Simulation summary

(0001)-oriented α-Al$_2$O$_3$ with its surface hydroxylated to 15.3 bridging OH per nm², Al atom (in AlCl; bonded to Cl, and to 3 O of the surface) of the adsorbed product of the step O-H* + O-AlMeCl* → (O)2AlCl* + CH4 (earlier: AlMe2Cl monomer binds at O-H and loses Me as CH4), at a coverage of 0.73/nm²; PBEsol ΔSCF on r2SCAN+rVV10 geometries (remark: not checked against measurements; the product may have lower forms); Al 2p3/2 core-level shift with respect to Al bound to 2 C and Cl in gaseous dimethylaluminum chloride -2.51 eV